fourth transition state in the aqueous cleavage of the Si-N bond of Si(OSiH3)2(NH2)-NHSiH3 (a cluster model of silicon oxynitride) by two HF, 3 further explicit waters, etchant at 1 mol/L, its parts already together, associative path; at this point: Si-N breaks by B3LYP-D4/C-PCM → distance between the central Si and the leaving N 2.988 Å, modulus of the imaginary frequency ωi 59 cm⁻¹
first transition state in the aqueous cleavage of the Si-N bond of Si(OPO(OH)2)(OH)2-NHSiH3 (a cluster model of nitride in phosphoric acid) by HO2⁻ (keeping its O-O bond), 3 further explicit waters, etchant at 1 mol/L, associative path; at this point: Si-O forms and 2 H transfers by B3LYP-D4/C-PCM → distance between the central Si and the leaving N 1.917 Å, modulus of the imaginary frequency ωi 569 cm⁻¹, interatomic distance r(Si-O) for the developing bond 1.940 Å, angle between the forming bond and the leaving-group bond 178 degrees
product complex of the gas-phase silylation Co(Me-amd)2 + Si2H6 → Co(Me-amd)(SiH3) + SiH3N(C(CH3)(NCH3))(CH3), quartet; Me-amd: N,N'-dimethylacetamidinate by ωB97X-D3(BJ) → Si–N distance (bond formed in the reaction) 1.76 Å, Mayer bond order of the Si–N bond formed in the reaction 1.02
gas-phase protonolysis SiH2(N(CH3)2)(NH2) + NH3 → SiH(N(CH3)2)(NH2)2 + H2 by ωB97X-D3(BJ) → d(Si–N) of the new bond in the first product 1.72 Å, MBO of the newly formed Si–N bond in product 1 1.21, Hirshfeld atomic charge of silicon in product 1 0.42 e, H–H bond distance (new bond, second product) 0.76 Å, bond order (Mayer) of the H-H bond created in the second product 1.00